Simulation summary

In1 La2 Pd2 (space group P4/mbm), (100) face, 3.9 Å thick layer | HSE06 (remark: doubtful) | density of states within about 0.2 eV of the Fermi level: 0.570 states/eV per atom
Ag4 Ti1 (space group I4/m), (100) face, 16.1 Å thick layer | r²SCAN+SOC (remark: doubtful: it includes the strain energy of another functional's geometry) | surface energy: 1.64 J/m²
PoHgSe2 (space group C2/m) | PET-MAD-S 1.6+D3(BJ) (machine-learned potential) | shear modulus (Hill average): 13.90 GPa | Young's modulus (Hill average): 36.09 GPa | Poisson's ratio (Hill average): 0.298
Cu1 S4 Ti1 Zr1 (space group Imma), neutral Cu vacancy (V_Cu), 28-atom simulation cell, with respect to the elemental phases | r²SCAN-L (remark: doubtful: it includes the strain energy of another functional's geometry) | formation energy: 0.14 eV
As1 Rh1 Te1, (001)-oriented slab, approx. thickness 12 Å, P instead of the outermost As | WC | electron affinity: 4.79 eV
Br10 Cs1 Rb1 Sn4 (space group I422) | SevenNet-0+D3(BJ) (machine-learned potential) | transverse speed of sound in a polycrystal: 1.235 km/s | elastic Debye temperature: 127.2 K
Ge2 Pt1 Ti6 (space group P6̄2m) | optB86b-vdW (remark: doubtful: it includes the strain energy of another functional's geometry) | formation energy: -0.63 eV per atom
Rh6 V1 Zr1 (space group P4/mmm) | r²SCAN | density of states within about 0.4 eV of the Fermi level: 0.728 states/eV per atom
Gd2 In1 Pd2 (space group P4/mbm), (100) face, 3.8 Å thick layer | GGA-PBEsol | work function: 2.95 eV
Rh1 Si2 (space group C2/m), substitutional Au impurity at the Rh site (Au_Rh) (site 2 of 2), site fraction 1/12 | PET-OMat-S (machine-learned potential) | substitution energy: 1.90 eV
Mg2 Mo1 Pd9 (space group P4/mmm), neutral Pd vacancy (V_Pd) (site 3 of 4), 48-atom simulation cell, with respect to the elemental phases | MACE-MPA-0 (machine-learned potential) | formation energy: 1.38 eV
Ti₂ZnN MAX phase, substitutional Pb impurity at the Ti site (Pb_Ti), site fraction 1/16 | r²SCAN | density of states within about 0.4 eV of the Fermi level: 0.460 states/eV per atom